When BIn₂Sb₃ [P-3m1] ((11-20) biaxial strain, ε = -1%) is calculated with DFT-r2SCAN (remark: doubtful), the energy relative to the unstrained cell is 1.201 meV/atom.
When Ni3SnPbS2 [R-3m] (+3% biaxial strain in the (0001) plane) is calculated with PET-MAD-S 1.6 (machine-learned potential), the energy relative to the unstrained cell is 7.477 meV/atom and the mean in-plane stress, positive in tension is 2.307 GPa.
We ran PET-OMat-S+D3(BJ) (machine-learned potential) on WSTe [P-6m2] (+3% uniaxial strain along [1-100], other dimensions held) and found that its energy relative to the unstrained cell is 10.21 meV/atom and its uniaxial stress, positive in tension is 4.904 GPa.
We ran PET-MAD-S 1.6 (machine-learned potential) on a sheet of SnPtSe4 (-1.5% biaxial strain in its plane) and found that its energy relative to the unstrained cell is 5.169 meV/atom and its mean in-plane stress, positive in tension is -1.356 N/m.
We ran DFT-PBE on SiO2 [P6222] (-2% biaxial strain in the (10-10) plane) and found that its energy relative to the unstrained cell is 7.523 meV/atom and its mean in-plane stress, positive in tension is -4.216 GPa.
When O₁₀Ta₃V [Amm2] (under +1.5% shear between [001] and [100]) is calculated with PET-OMat-S (machine-learned potential), the energy relative to the unstrained cell is -0.069 meV/atom and the shear stress is 0.037 GPa.
When Cd₄S₃Se [Pmm2] ((001) biaxial strain, ε = +1.6%) is calculated with DFT-r2SCAN, the energy relative to the unstrained cell is 1.814 meV/atom and the mean in-plane stress, positive in tension is 0.684 GPa.
When CHgOSn [R3m] (under +5.4% shear between [1-100] and [0001]) is calculated with MACE-MPA-0 (machine-learned potential), the energy relative to the unstrained cell is 4.810 meV/atom and the shear stress is 1.639 GPa.
When Ga₂N₅Sc₃ [I4/mmm] ((100) biaxial strain, ε = +1%) is calculated with DFT-PBEsol, the energy relative to the unstrained cell is 3.002 meV/atom and the mean in-plane stress, positive in tension is 4.709 GPa.
We ran PET-OMat-S (machine-learned potential) on Al₄Cu₃Ni [P4/mmm] ((110) biaxial strain, ε = +1.5%) and found that its energy relative to the unstrained cell is 3.738 meV/atom and its mean in-plane stress, positive in tension is 3.044 GPa.
When AlIn₂N₅Sc₂ [I4mm] (uniaxial strain ∥ [001]: +0.8%) is calculated with PET-OMat-S (machine-learned potential), the energy relative to the unstrained cell is 0.391 meV/atom and the uniaxial stress, positive in tension is 1.350 GPa.
We ran PET-OMat-S (machine-learned potential) on Co₉Mg₅P₇ [P-6] (uniaxial strain ∥ [0001]: -2%) and found that its energy relative to the unstrained cell is 2.128 meV/atom and its uniaxial stress, positive in tension is -2.600 GPa.
When MgO₆Zn₅ [P31m] ((10-10) in-plane biaxial strain of +2%, no out-of-plane cell relaxation) is calculated with PET-OMAD-S (machine-learned potential), the energy relative to the unstrained cell is 8.729 meV/atom and the mean in-plane stress, positive in tension is 5.671 GPa.
We ran PET-OMAD-S (machine-learned potential) on a 2D form of NbSe₂ (uniaxial strain εxx = +1%, x ∥ shortest lattice vector) and found that its energy relative to the unstrained cell is 0.613 meV/atom and its uniaxial stress, positive in tension is 0.563 N/m.
When α-Ge₂Mo (uniaxial strain ∥ [100]: +1.2%) is calculated with PET-OMAD-S (machine-learned potential), the energy relative to the unstrained cell is 1.284 meV/atom and the uniaxial stress, positive in tension is 2.337 GPa.
We ran GFN1-xTB (tight binding) on MoSe₄W [Pmmn] (+1% uniaxial deformation along [010], cell otherwise fixed) and found that its energy relative to the unstrained cell is 0.428 meV/atom and its uniaxial stress, positive in tension is 0.698 GPa.
We ran DFT-PBEsol on a sheet of HfSnS4 (+3% uniaxial strain along a shortest lattice vector) and found that its energy relative to the unstrained cell is 7.325 meV/atom and its uniaxial stress, positive in tension is 2.075 N/m.
We ran EAM (force field) on TaTiWMo [Pmmn] (+3% uniaxial strain along [100], other dimensions held) and found that its energy relative to the unstrained cell is 14.14 meV/atom and its uniaxial stress, positive in tension is 8.712 GPa.
When CoCu₂ [I4/mmm] ((110) in-plane biaxial strain of +2%, no out-of-plane cell relaxation) is calculated with MEAM (force field), the energy relative to the unstrained cell is 8.895 meV/atom and the mean in-plane stress, positive in tension is 5.422 GPa.
We ran PBE+D3(BJ) on Ga₃InTe₄ [P3m1] ((0001) biaxial strain, ε = +3%) and found that its energy relative to the unstrained cell is 12.17 meV/atom and its mean in-plane stress, positive in tension is 2.017 GPa.
When Ge₂O₈SiSn [Pmmm] ((001) biaxial strain, ε = +0.75%) is calculated with DFT-PBE, the energy relative to the unstrained cell is 2.040 meV/atom and the mean in-plane stress, positive in tension is 4.600 GPa.
We ran Stillinger-Weber (force field) on cubic SZn ((001) biaxial strain, ε = +0.5%) and found that its energy relative to the unstrained cell is 0.259 meV/atom and its mean in-plane stress, positive in tension is 0.415 GPa.
We ran MACE-MPA-0 (machine-learned potential) on Mn₃Ni₃P₂Sb [P-6] ((0001) in-plane biaxial strain of +2.4%, no out-of-plane cell relaxation) and found that its energy relative to the unstrained cell is 10.88 meV/atom and its mean in-plane stress, positive in tension is 5.339 GPa.
We ran PET-OMat-S (machine-learned potential) on AlGa₃N₄ [P-43m] ((001) in-plane biaxial strain of +2%, no out-of-plane cell relaxation) and found that its energy relative to the unstrained cell is 10.67 meV/atom and its mean in-plane stress, positive in tension is 7.151 GPa.